According to GGA-PBE, orthorhombic TiVP2 (No. 44) (+2.4% equibiaxial strain in (010), other strain components zero) has a net magnetization of 0.11 Bohr magnetons per atom.
According to GGA-PBEsol, trigonal MgMnTe2 (No. 156) (remark: not the ground state) has a net magnetization of 1.25 Bohr magnetons per atom.
According to GGA-PBE, Gd2O2Te (I4/mmm) has a net magnetization of 2.80 Bohr magnetons per atom.
At the optB86b-vdW level, PtFe (R-3m) (-3% biaxial strain in the (0001) plane) (remark: not the ground state) shows a net magnetization of 0.00 Bohr magnetons per atom. Experiment gives unstrained PtFe (L1_0, P4/mmm) a saturation moment per atom of 1.7 μB (approximate value, magnetometry).